DFT results

Q: What does v2-sregTM give for the (111) surface of Rh₃Ni intermetallic in No. 221 (10.7 Å thick film)?
A: The DOS within ~0.2 eV of EF is 1.231 states/eV per atom, the DOS spin polarization near EF is -22.87 % and the maximum local spin moment is 0.986 μ_B.